First-principles data

LAK ΔSCF on r²SCAN geometries gives In-Ga-Zn oxide (amorphous, 1:1:2 metal atomic ratio) (defect-free, melt-quenched sample 2) (remark: such values missed their lab check; a learned potential made the glass) an avg. O 1s − In 3d BE separation shift (sample minus In2O3 crystal) of 0.19 eV, a shift in the mean binding-energy separation (O 1s minus Ga 2p) with respect to crystalline β-Ga2O3 of -0.23 eV and an avg. O 1s − Zn 2p BE separation shift (sample minus ZnO crystal) of -0.30 eV. B2GP-PLYP-D3(BJ)//ωB97X-D3(BJ) predicts that the gas-phase dissociative ionization e⁻ + SbCl2I → SbCl2⁺ + I + 2 e⁻ (remark: not checked against measurements) has a thermochemical reaction threshold ΔE(0 K) of 10.45 eV. harmonic transition-state theory on RPBE//rev-vdW-DF2 gives the reaction Mo(NH2)Cl* + H* → Mo(NH2)* + HCl* on Mo/N-terminated β-Mo2N(001) (remark: the program warned about an electronic state; the saddle is only one stage's, and another may be higher; DFT didn't follow the whole path) a base-10 logarithm of the per-site forward rate constant in s⁻¹ at 200 °C and unit coverages of -17.2, a base-10 logarithm of the per-site forward rate constant in s⁻¹ at 300 °C and unit coverages of -11.7 and a base-10 logarithm of the per-site forward rate constant in s⁻¹ at 400 °C and unit coverages of -7.9. DFT (r2SCAN) gives H_i in a-In-Zn-O (In:Zn = 1:1) (site average) (remark: a learned potential made the glass; not checked against measurements) a lowest single-hop barrier for proton transfer to another O, charge +1 of 0.69 eV.